First-principles data

compound  case  theory  magnetization integrated over the atomic spheres of the SiH at 76.25 fs [Bohr magnetons]  magnetization integrated over the atomic spheres of the SiH at 94.46 fs [Bohr magnetons]  magnetization integrated over the atomic spheres of the SiH at 115.8 fs [Bohr magnetons]
hydrogen-modified silicon (100) (starting surface: clean, p(2×2) asymmetric dimers, amount added: 3.4 atoms/nm²)  recoil ejection of SiH from the surface, kick along the outward normal to the group SiH as a whole, which has 3 Si-Si bonds to the surface and whose Si lies 1.39 Å below the highest atom, 1.18 nm² cell at 0 K, one trajectory after a recoil of 9.649 eV  r2SCAN molecular dynamics  0.20  0.22  0.24